Calculated properties

Mo<sub>0.55</sub>Ni<sub>0.17</sub>Ti<sub>0.17</sub>Co<sub>0.11</sub> metallic glass by r2SCAN (remark: a learned potential made the glass) → density 8.841 g/cm³, mean coordination 12.6, mean bond length 2.765 Å, formation energy 0.128 eV/atom
a-Zn<sub>0.7</sub>In<sub>0.13</sub>Ga<sub>0.1</sub>Sn<sub>0.07</sub>O<sub>1.19</sub> by r2SCAN+rVV10 (remark: a learned potential made the glass) → density 5.759 g/cm³, Young's modulus 95.4 GPa, mean coordination of the cations 4.43, mean bond length 2.006 Å, formation energy -1.65 eV/atom